Ga4NAs2P [R3m]
functional: PET-OMat-S (machine-learned potential)
mean atomic volume: 19.9 Å3/atom

SnCd2Pb2S5 [I4mm], -0.5% biaxial strain in the (110) plane
functional: hybrid DFT (HSE06)
mean atomic volume: 24.0 Å3/atom

V2Mo2O7 [C2/m]
functional: DFT (PBEsol)
mean atomic volume: 12.1 Å3/atom

NiPtFeMn [Pmmm], +1.5% biaxial strain in the (001) plane
functional: DFT (PBEsol)
mean atomic volume: 12.4 Å3/atom